| crystal | symmetry | case | method | remark | result |
|---|---|---|---|---|---|
| the reaction CCCC* → CCC* + C* on Ni-terminated δ-Ni2Si(100) (axes b < a < c) | - | - | harmonic transition-state theory on rev-vdW-DF2 | this method missed its lab check on barriers | log10 of the forward rate constant in s⁻¹ (200 °C) -7.3; log10 of the forward rate constant in s⁻¹ (300 °C) -3.8; log10 of the forward rate constant in s⁻¹ (400 °C) -1.4; log10 of the backward rate constant in s⁻¹ (300 °C, per site at unit coverages) 3.8 |
| clean (110) surface of RuAl | - | Si atom (in ClSi; bonded to Cl, and to 2 Ru of the surface) of reacted Si2Cl6 (split into Cl3Si2 (on Ru) and 3 × Cl (on Al and Ru)), areal coverage of 1.00 per square nanometer | r²SCAN ΔSCF on r²SCAN+rVV10 geometries | its lab check passed, but had no case like this; other products may be lower | core-level Si 2p3/2 binding energy (from the Fermi level, calibrated to one measured line) 100.15 eV |
| O at the asymmetric 35.4° grain boundary (1 -4 1)/(-11 -4 5) (Σ27) in fcc Cu | - | lowest-energy structure located, 2.46 solutes per nm² | DFT-PBEsol | not checked against measurements; the solute changed the boundary's structure; includes a gain of the host's own | segregation energy from its most stable site in bulk Cu (negative if bound) (mean per solute atom) -1.36 eV |
| benzaldehyde adsorbed on amorphous SiO2 with 4.1 F per nm² | - | coverage 0.69 per nm², intact | RPBE-D3//r²SCAN+rVV10 | not checked against measurements; one small patch, and a learned potential made the glass; the surface is metastable, as it has a lower form | adsorption energy (negative if bound) -0.60 eV |
| InGaZnO4 | P2/m | Si on Ga's site next to a vacancy of O, Ga and Zn ordered in rows, charge +1, on the O site with 2 Ga at 1.88 to 2.15 Å and 2 Zn at 1.97 Å | DFT (r2SCAN) | such values missed their lab check | initial-state O 1s binding-energy shift from the perfect crystal (mean over 2 atoms 3.4 Å from the defect's centre, the higher in value of 2 sorts there) 0.48 eV; initial-state O 1s binding-energy shift from the perfect crystal (mean over 3 atoms 4.1 Å from the defect's centre) 0.23 eV |
| polar orthorhombic (Pca21) HfO2 with Ti on 6.25% of the cation sites | - | (001) layer biaxially strained by +1%, one Hf30Ti2O64 quasirandom cell, no configurational averaging | r²SCAN+rVV10 | - | effective coordination number of Ti 5.6; mean bond length of Ti 2.003 Å; effective coordination number of Hf 6.7; mean bond length of Hf 2.135 Å; effective coordination number of O 3.3; mean bond length of O 2.125 Å |
| Cu vacancy on Al/Cu-terminated θ-CuAl2(101) | - | top atoms rearranged into the most stable geometry found in the bulk-terminated surface cell | DFT (r2SCAN) | not checked against measurements; this form of the face wouldn't be stable in equilibrium | effective formation energy (against the bulk, stoichiometric crystal at 300 °C) 0.22 eV |
| a-HfO2 (6.7 OH/nm²) | - | reaction O-[C3H9Si]* + HfCp2Me2 → O-Hf(C5H5)2Me* + [C3H9Si]Me (HfCp2Me2 = bis(cyclopentadienyl)dimethylhafnium) at a full inhibitor layer of (dimethylamino)trimethylsilane (bound by SiMe3(NMe2) + H* → SiC3H9* + C2H7N; 2.5 per nm²), less one molecule per cell,, surface cell area 1.19 nm² | rev-vdW-DF2//r²SCAN+rVV10 | not checked against measurements; a higher saddle may lie on the way; an unconfirmed saddle; one patch of a glass that a learned potential made | transition-state energy (relative to the separated reactants) 2.45 eV; activation barrier (from the adsorbed state) 3.32 eV |
| Sb–W pair (neutral atoms, isolated) | - | lowest-lying state found, central collision (b = 0), energy in the centre-of-mass frame | scalar-relativistic ωB97M-V | not checked against measurements; lacks spin-orbit coupling, which matters here | distance of closest approach (at 1 eV) 2.009 Å; distance of closest approach (at 3 eV) 1.927 Å; distance of closest approach (at 10 eV) 1.762 Å; distance of closest approach (at 30 eV) 1.542 Å; distance of closest approach (at 100 eV) 1.253 Å |
| 4-layer MoS2 with AbA CaC AbA BaB stacking | - | stacking listed bottom to top, anions in uppercase | DFT (LDA) | not checked against measurements | lattice constant (fixed at the lone layer's) 3.120 Å; electrostatic potential step (vacuum above minus below) 0.7 mV; out-of-plane 2D polarization (positive upward) 0.006 pC/m |
| amorphous In-Ga-Zn-O (In:Ga:Zn = 1:1:4) | - | O vacancy (charge +1; the missing O was bonded to 2 Ga and 2 Zn; nearest metals Ga at 1.8 Å, Ga at 1.9 Å, Zn at 2.5 Å, Zn at 2.7 Å and Zn at 3.3 Å) | LAK on r²SCAN geometries | not checked against measurements; a learned potential made the glass; it may ionize in a larger cell; this form is never the stable one in HSE06 | standard deviation of the whole ESR pattern from In, Ga and H hyperfine splittings 91.8 mT; standard deviation of the whole ESR pattern from In, Ga and H hyperfine splittings (without the nucleus that adds most) 34.9 mT; participation ratio of the spin (as a share of a cell of about 160 atoms) 0.053 |
| initially bare rutile SnO2(110), after adsorbing 1.6 HCl per nm² | - | 1.29 nm² cell | r²SCAN+rVV10 | sensitive to the slab's thickness | number of broken back bonds in the cell 0.0 |
| silicon (100)-(2×1) with a single hydrogen on each dimer atom | - | etch step H2O2(g) → H2O (near the surface, with no covalent bond to it) + O (on the site's own Si and its neighbour Ge), with the surface's Si-Ge (the named bond) parted (the first reaction of H2O2 near the Si-Ge dimer bond of (*Ge)2(*GeH)SiH; Ge in place of three of the site's Si neighbours), 1.18 nm² supercell | transition-state theory on r²SCAN+rVV10 | this method missed its lab check on barriers; another bond may react more easily | log10 of the rate of crossing the barrier in s⁻¹ (from the gas at 1 Torr, per free site, 25 °C) -5.3; log10 of the rate of crossing the barrier in s⁻¹ (from the gas at 1 Torr, per free site, 250 °C) -2.0; log10 of the rate of crossing the barrier in s⁻¹ (from the gas at 1 Torr, per free site, 600 °C) 0.0; log10 of the rate constant of crossing the barrier in s⁻¹ (from the adsorbed state, 25 °C) 0.9; log10 of the rate constant of crossing the barrier in s⁻¹ (from the adsorbed state, 250 °C) 5.6 |
| aqueous cleavage of the In-O bond of In(OH)2(H2O)-OGa(OH)2(H2O) (a cluster model of an oxide of In, Ga, Zn or Sn, such as IGZO or ITO) by HF | - | 3 additional explicit water molecules, 1 M etchant, pathway in which the metal first binds the incoming group | r²SCAN-D4/SMD//B3LYP-D4 | this method missed its lab check; the change with temperature is unreliable; the metal has fewer neighbors than in many solids, so may react far more easily than its film; the metal may hold too few waters; ωB97M-V's barriers on metals are below measured ones; forms with a further bridge, which can be much lower, were left out | log10 of the Eyring rate per bond in s⁻¹ (80 °C, 1 mol/L of etchant) 7.0 |
| MgO in the B1 (NaCl) phase | - | (111) film clamped to the lattice of TiN, space group Fm-3m | DFT-PBEsol | not checked against measurements; functionals give different space groups | lowest zone-center optical phonon (16-atom cell, no LO-TO splitting) 275 cm-1; highest zone-center optical phonon (16-atom cell, no LO-TO splitting) 562 cm-1 |
| 5-layer stack of WSe2 in AbA BcB AbA BcB CbC stacking | - | stacking listed bottom to top, anions in uppercase | r²SCAN+rVV10 | not checked against measurements | conduction band minimum relative to the vacuum above (at 0.53 of the way from Γ to K) -3.838 eV; share of the conduction band minimum on layer 1 from the bottom 8 %; share of the conduction band minimum on layer 2 from the bottom 20 %; share of the conduction band minimum on layer 3 from the bottom 37 %; share of the conduction band minimum on layer 4 from the bottom 25 %; share of the conduction band minimum on layer 5 from the bottom 10 % |
| freestanding ZnO thin film with (0001) orientation and 2 cation layers derived from the wurtzite structure (P63mc) | - | 2×2 supercell, 2 OH⁻ adsorbed on the positive surface and as many H⁺ on the negative surface per 36 Å² cell | r²SCAN+rVV10 | not checked against measurements; sensitive to the arrangement of H; the k-mesh can miss a band edge | electron affinity (from the bulk band edge, polarization's positive face) 3.07 eV; electron affinity (from the bulk band edge, polarization's negative face) 4.05 eV |
| the gas-phase dissociative ionization e⁻ + SnH2Ph → SnH2⁺ (as loosely held pieces) + Ph + 2 e⁻ | - | - | CCSD(T)//ωB97X-D3(BJ) | not checked against measurements | thermochemical threshold energy at 0 K 9.94 eV |
| amorphous indium gallium oxide with an atomic In:Ga ratio of 1:1 | - | O atom (bonded to 1 In and 2 Ga; 3.12 Å from the defect) at interstitial H (charge -1; as H on metal; nearest metals Ga at 1.5 Å, In at 1.9 Å, In at 3.1 Å, Ga at 3.2 Å and Ga at 3.2 Å) | LAK on r²SCAN geometries | such values missed their lab check; a learned potential made the glass; usually not the lowest form at this charge; the sign means little, as η is near 1 | quadrupole coupling C_Q of ¹⁷O -4.25 MHz |
| W(110) whose terrace holds 3.5 Cl atoms per nm² | - | etch step *WOCl + *Cl → WOCl2(g) (the W is an adatom, and takes Cl from the terrace), 1.13 nm² supercell | transition-state theory on rev-vdW-DF2//r²SCAN+rVV10 | not checked against measurements; the products lie above the transition state | log10 of the rate constant of crossing the barrier in s⁻¹ (25 °C) -4.8; log10 of the rate constant of crossing the barrier in s⁻¹ (250 °C) 3.0; log10 of the rate constant of crossing the barrier in s⁻¹ (600 °C) 7.2 |
| SiO2 on Si0.75Ge0.25(001) pseudomorphic to Si | - | Si dangling bond (backed by two Si and one Ge, a model of the Pb1 centre) near the interface, 1.0 Å into the Si0.75Ge0.25 from interface 1, total charge 0, reaction: Si• + HF → Si-F + H | hybrid DFT (HSE06) | one path at one site in one model; a route with other bond changes is lower; an end point may not be fully relaxed; more than one step, with one saddle converged; not checked against measurements | energy of the transition state relative to the neutral dangling bond alone and HF in the gas 1.87 eV |
| Hacac adsorbed on Co(0001) | - | Hacac: acetylacetone (enol) | rev-vdW-DF2 | - | shortest bond from adsorbate C to surface Co 1.99 Å; shortest bond from adsorbate O to surface Co 2.03 Å; longest C-C bond length within the adsorbate 1.51 Å; longest C-O bond length within the adsorbate 1.42 Å |
| Ru_Sc in ScSi(010) (Sc-terminated, top-plane site) | - | axes c < a < b | RPBE on rescaled rev-vdW-DF2 geometries | the same calculation in rev-vdW-DF2 missed its lab check on pure metals | substitution energy (Ru taken from solid Ru, Sc returned to solid Sc) 1.16 eV |
| cyclo[C(CHCH2)CCHCHCH]_ads → cyclo[C(CHCH2)CCCHCH]_ads + H_ads at the ruthenium (10-15) surface | - | - | rev-vdW-DF2 | this method missed its lab check | activation barrier from the adsorbed reactant 0.75 eV |